GaCo2Y3 in P4/mmm, No. 123, at the lattice parameters of Sc3Co2Ga by PBEsol+DMFT → largest paramagnetic-state d-shell local moment at long times 0.260 μB, maximum short-time (τ = 0) d-shell moment 1.411 μB, QP mass enhancement 1.365
PdSrP in I41md, No. 109 by PBEsol+DMFT → largest paramagnetic-state d-shell local moment at long times 0.025 μB, maximum short-time (τ = 0) d-shell moment 0.666 μB, QP mass enhancement 1.017